Task: estimate the r²SCAN result for PtAu in R-3m.
Answer: elastic stiffness constant C13 169.0 GPa, elastic stiffness constant C33 275.3 GPa, elastic stiffness constant C44 28.38 GPa, isotropic Poisson ratio (VRH) 0.398, longitudinal sound velocity vl (polycrystalline) 3.704 km s⁻¹ and polycrystalline shear wave velocity 1.526 km s⁻¹

Task: estimate the SevenNet-0 (machine-learned potential) result for Mg3CdZn2O6 in Pm (remark: without LO-TO splitting).
Answer: highest Γ-point phonon frequency 569 cm-1

Task: estimate the GGA-PBE result for NiAs-type SnCu (+0.75% strain applied along the [0001] axis).
Answer: average DOS within approximately ±0.2 eV of the Fermi level 0.336 states/eV per atom, mean Fermi velocity ⟨vF⟩ 11.01 10⁵ m/s and stress along the uniaxial loading direction (positive for tension) 0.947 GPa

Q: What does GGA-PBEsol give for MoCoSi in F-43m?
A: The B0 is 223 GPa.